First-principles data

| Formula | Symmetry | Case | Theory | Remark | ΔE_sub [eV] |
|---|---|---|---|---|---|
| kesterite Cu2ZnSnSe4 | I-4 | Re substituting for Sn, 1 in 5 | hybrid DFT (HSE06) | doubtful: it includes the strain energy of another functional's geometry | 2.64 |
| stannite Cu2ZnSiTe4 | - | point defect Sn_{Si}, 1 in 4 | r2SCAN+rVV10 | - | -0.23 |
| Sr3PdP4 | Immm | point defect Ba_{Sr} (8-fold site), 1 in 12 | hybrid DFT (HSE06) | doubtful: it includes the strain energy of another functional's geometry | -0.04 |
| Mg2La3Ag | P4/mmm | Zn substituting for Ag, 1 in 4 | PET-OMAD-S (machine-learned potential) | doubtful: it relaxed to a cell whose proportions differ from the given one's by over 8% | -0.05 |